Calculated properties

## CSi5 (space group P3m1), ε_biax = +0.8% in the (0001) plane
Tersoff (force field) results
total energy per atom referenced to zero strain: 1.523 meV/atom
average in-plane normal stress (+ tensile, − compressive): 1.845 GPa

## Ca2Ta2O7 (space group Fd-3m), -4.5% uniaxial strain along [111]
r2SCAN+SOC results
total energy per atom referenced to zero strain: 24.12 meV/atom
uniaxial stress σ (positive in tension): -13.23 GPa